DFT results

When Cu$_2$B$_2$Se$_3$S in C2, No. 5 is calculated with r2SCAN, the net magnetic moment μ is 0.00 μB per atom.
We ran HSE06 on KAl3GeSb2 in Pnnm and found that its calculated minimum vertical gap between the valence and conduction bands is 1.28 eV, its calculated band gap with SOC is 1.24 eV, its density is 3.87 g/cm3 and its formation energy with respect to competing phases is 17 meV per atom.
When the (111) surface of LuBi3O6 in Pc is calculated with r2SCAN, the specific surface energy is 0.59 J m-2.
We ran r2SCAN on the (150) surface of WAlB in Cmcm and found that its electron work function is 4.56 eV.
When Ba$_2$BiO in Fd$\bar{3}$m, No. 227 is calculated with r2SCAN+rVV10, the ΔE$_f$ is -1.63 eV/atom.
When Li2ScMgSnSb in R3m is calculated with Boltzmann equation in r2SCAN (remark: without scattering by electrons), the κ$_L$,max/κ$_L$,min at room temperature (r2SCAN, BTE) is 1.07, the κ$_{lat}$ along the lowest-conductivity axis (T = 300 K, BTE, r²SCAN) is 1.72 W/(m K), the isotropic average of the lattice thermal conductivity tensor at room temperature (Boltzmann transport, r2SCAN meta-GGA) is 1.76 W/(m K) and the r²SCAN κ$_l$,avg at room temperature and grain size d = 50 nm is 1 W/(m K).
When MgInAlGeAs$_4$ in I$\bar{4}$, No. 82 is calculated with HSE06, the calculated energy gap is 1.17 eV.
When CuGaSiP$_2$S in P3$_1$, No. 144 is calculated with r2SCAN+rVV10, the net magnetic moment μ is 0.00 μB per atom.